Computed values

β-niobium subcarbide, B on the C site (site 1 of 2), 4.17% B substitution; HISS (remark: doubtful: the cell isn't fully relaxed); density of states within about 0.4 eV of the Fermi energy: 0.321 states/eV per atom
Sc<sub>4</sub>AuGa<sub>3</sub> in No. 25; DFT (r2SCAN); density of states within about 0.4 eV of the Fermi energy: 0.725 states/eV per atom
Hf4TaSe10 in P-1, Ti substituting for Hf (site 1 of 2), 1 in 8; r2SCAN+SOC; density of states within about 0.4 eV of the Fermi energy: 0.309 states/eV per atom
TaW4MoN6 in P3m1; DFT (r2SCAN); density of states within about 0.4 eV of the Fermi energy: 0.645 states/eV per atom
Sr5Pt2Sn in Fmmm, Ni substituting for Pt, 1 in 8; DFT-PBEsol; density of states within about 0.4 eV of the Fermi energy: 0.552 states/eV per atom
Sr2Al3Sn in R-3m, Tl substituting for Al, 1 in 12; HSEsol; density of states within about 0.4 eV of the Fermi energy: 0.332 states/eV per atom
SbAsTe<sub>3</sub> in No. 12, S on the Sb site, 1 in every 6 substituted; rVV10; density of states within about 0.4 eV of the Fermi energy: 0.250 states/eV per atom
RbWCl<sub>6</sub> in No. 166; DFT (LDA) (remark: doubtful: the cells may be in different spin or electronic states, so their differences needn't come from the stated change); density of states within about 0.4 eV of the Fermi energy: 0.874 states/eV per atom
TaWSSe<sub>3</sub> in No. 187, vanadium on the Ta site, 1 in every 6 substituted; DFT (LDA); density of states within about 0.4 eV of the Fermi energy: 0.391 states/eV per atom; spin polarisation of the electronic states near the Fermi level: -2.20 %; total spin magnetic moment of the cell: 1.282 Bohr magnetons; max. atomic spin moment m<sub>s</sub>: 0.809 Bohr magnetons
Ta2NbO6 in P42/mnm, neutral Ta vacancy, 36-atom cell; DFT-PBEsol; density of states within about 0.4 eV of the Fermi energy: 0.275 states/eV per atom
MnFe3Co4Ni8 in Pmm2; DFT (r2SCAN); density of states within about 0.4 eV of the Fermi energy: 0.594 states/eV per atom; spin polarisation of the electronic states near the Fermi level: -52.56 %; max. atomic spin moment m<sub>s</sub>: 3.505 Bohr magnetons
Nb<sub>5</sub>CrCN<sub>5</sub> in No. 6, Hf on the Nb site (site 2 of 5), 1 in every 10 substituted; DFT (r2SCAN) (remark: not the ground state); density of states within about 0.4 eV of the Fermi energy: 0.370 states/eV per atom; spin polarisation of the electronic states near the Fermi level: 4.38 %; max. atomic spin moment m<sub>s</sub>: 2.776 Bohr magnetons
Sc3Ru2In3 in P31m, neutral Ru-on-Sc antisite, 24-atom cell; hybrid DFT (HSE06); density of states within about 0.4 eV of the Fermi energy: 0.535 states/eV per atom
ZrPd<sub>2</sub>Si<sub>2</sub> in No. 139, Ge on the Si site, 1 in every 10 substituted; DFT (LDA); density of states within about 0.4 eV of the Fermi energy: 0.514 states/eV per atom
Sc<sub>4</sub>O in No. 221, W on the Sc site (12-fold site), 1 in every 32 substituted; DFT-PBEsol; density of states within about 0.4 eV of the Fermi energy: 1.291 states/eV per atom
B2 IrAl in Pm-3m; HSE12; density of states within about 0.4 eV of the Fermi energy: 0.142 states/eV per atom